Computed values

1. LiAuCl2 [I-42d]: r²SCAN E_form -0.99 eV per atom
2. CuAl₆Si₂ [P-62m]: r²SCAN E_form 0.05 eV per atom
3. TlGaAl₃As₅ [Imm2]: SevenNet-0 (machine-learned potential) E_form -0.34 eV per atom
4. CuZnBi [Cmcm]: rVV10 atomic volume 21.1 Å3/atom